Computed values

| Formula | Space group | System | Functional | Remark | Result |
|---|---|---|---|---|---|
| orthorhombic ordered GeSe₀.₅S₀.₅ | Pmc2₁, orthorhombic | conduction electrons | HSE06 + SOC | - | (PF/τ)_max (300 K) 24 ×10¹⁰ W/(m K² s); (PF/τ)_max (600 K) 57 ×10¹⁰ W/(m K² s); (PF/τ)_max (900 K) 96 ×10¹⁰ W/(m K² s) |
| cubic Sr₃AsN | Pm-3m, cubic | - | r²SCAN+rVV10 | has imaginary modes | min. phonon freq. (imag. as negative) -49 1/cm; upper limit of the phonon spectrum 455 1/cm; highest zone-centre LO frequency 391 1/cm |